The (10-11) surface of AgCu8 (space group R-3) (7.6 Å film) was studied in MS-B86bl, where its work function equals 4.18 eV.

a (1 0 0)-oriented CaLa₄N₄ surface (space group I4/m, #87) (8.2 Å thick layer) was studied in HSE, where its work function equals 1.91 eV.

Within r2SCAN+SOC, a (1 1 0)-oriented V₃PtN surface (space group C2/m, #12) (10.6 Å thick layer) is found to have a work function of 3.81 eV.

Within optB86b-vdW+SOC, a (112̄0)-oriented U₂AsN₂ surface (space group P3̄m1, #164) (3.8 Å thick layer) is found to have a work function of 3.34 eV.

Within GGA-PBEsol, a (101̄0)-oriented Sc₃Pt₂Sn₃ surface (space group P6̄2m, #189) (12.8 Å thick layer) is found to have a work function of 3.88 eV.

a (101̄0)-oriented ScAu₅ surface (space group P6̄2m, #189) (8.6 Å thick layer) was studied in WC, where its work function equals 4.78 eV.

a (1 1 0)-oriented CoAgCu surface (space group C2/m, #12) (10.1 Å thick layer) was studied in HSEsol, where its work function equals 3.95 eV.

Within BEEF-vdW, a (3 1 1)-oriented PtAg₃ surface (space group Pm3̄m, #221) (7.3 Å thick layer) is found to have a work function of 4.82 eV.

Within r²SCAN, a (1 1 0)-oriented Fe₃Pt₂Pd surface (space group P4/mmm, #123) (7.6 Å thick layer) is found to have a work function of 4.82 eV.

a (1 0 0)-oriented Mg₅In surface (space group Amm2, #38) (9.7 Å thick layer) was studied in HSE, where its work function equals 3.54 eV.

Within DFT-LDA, a (1 1 0)-oriented Y₄AgIn surface (space group P4/mmm, #123) (7.5 Å thick layer) is found to have a work function of 2.76 eV.

A two-dimensional structure of TaSn₃S₂Se₆ (space group P2/m, #10) (1L) was studied in HSE06+D3(BJ) (remark: doubtful), where its work function equals 5.41 eV.

Within GGA-PBEsol, a (1 0 0)-oriented LuCo₂Ge₂ surface (space group I4/mmm, #139) (7.7 Å thick layer) is found to have a work function of 4.37 eV.

Within v2-sregTM, a (1 0 0)-oriented RuNiSi surface (space group Pnma, #62) (8.2 Å thick layer) is found to have a work function of 4.37 eV.

Within HISS, a (1 0 0)-oriented Ti₆Ni₂N surface (space group C2/m, #12) (15.1 Å thick layer) is found to have a work function of 4.78 eV.

Within r2SCAN+rVV10, the (100) surface of VPd2NiGe2 (space group P21/m) (6.2 Å film) is found to have a work function of 4.67 eV.